Calculated properties

| compound | symmetry | case | theory | S (300 K, doping 1e+18 cm⁻³) [μV K⁻¹] | S (300 K, doping 1e+19 cm⁻³) [μV K⁻¹] | S (300 K, doping 1e+20 cm⁻³) [μV K⁻¹] |
|---|---|---|---|---|---|---|
| tetragonal La2MgO4 | I4/mmm, No. 139 | CB electrons | r²SCAN with spin–orbit coupling | -422 | -230 | -78 |